Computed values

SSb₂Se₂ (P3̄m1) by r2SCAN+rVV10 => incompressibility 36 GPa
BiVO4 (Ama2) by DFT (r2SCAN) => incompressibility 54 GPa; vs measured: BiVO4 (C2/c): bulk modulus 150 GPa
CoNi (P3̄m1) by DFT (PBEsol) => incompressibility 238 GPa
Cl₁₄Cs₂₀P₆Te (P3̄) by DFT (r2SCAN) => incompressibility 12 GPa
aluminum phosphate (R3c) by DFT (r2SCAN) => incompressibility 112 GPa; vs measured: AlPO4 (berlinite, P3121): bulk modulus 29.3 GPa (298 K, adiabatic, constant electric field)
As₂CaMn₂ (P3̄m1) by DFT (r2SCAN) => incompressibility 59 GPa
V2MoO6 (P21/c) by r2SCAN+U => incompressibility 241 GPa
thorium oxytelluride (P4/nmm) by r2SCAN+rVV10 => incompressibility 86 GPa
CrN₂Ta (R3̄m) by DFT (r2SCAN) => incompressibility 300 GPa
F₈HfLi₄ (Pnma) by DFT (r2SCAN) => incompressibility 70 GPa
Fr₂KSb (P6₃/mmc) by r2SCAN+rVV10 => incompressibility 12 GPa
AsInN₄Zn₂ (Pc) by DFT (r2SCAN) => incompressibility 160 GPa